Computed values

[r2SCAN+rVV10] monoclinic Ga₂O₃(100) covered by orthorhombic Bi₂Al₄O₉(010): interfacial work of separation = 0.347 J/m^2, shortest distance across the interface = 2.08 angstrom, interfacial dipole energy = -0.947 eV